According to GAM, Ca4BiTe2Br (space group I4/mmm) has an elastic stiffness constant C33 of 42.31 GPa, an elastic stiffness constant C44 of 15.75 GPa, a ν_VRH of 0.235, a longitudinal sound velocity vl (polycrystalline) of 3.486 km/s, a vt (polycrystal) of 2.052 km/s and a Debye temperature from elastic wave velocities of 208.0 K. At the r²SCAN level, Ag3In2GaTe6 (space group C2) shows a mean bond length at the Ga site for 4-fold coordination of 2.659 Å and a mean bond length at the In site for 4-fold coordination of 2.833 Å. At the vdW-DF3-opt2 level, AuGeP2 (space group I-42d) shows a heat of formation of 0.04 eV/atom. At the r2SCAN+D3(BJ) level, Cd2HgZnSe4 (space group P3m1) shows a directional harmonic mean hole mass ⟨1/mh*⟩⁻¹ of 0.175 m₀.